Au at the Σ17 (530)[001] symmetric tilt boundary in bcc Mo, one solute atom per 0.87 nm² by r²SCAN (remark: not checked against measurements) → E_seg^FS (substitutional site in bulk Mo → most stable site on either fracture surface, negative = bound) -2.52 eV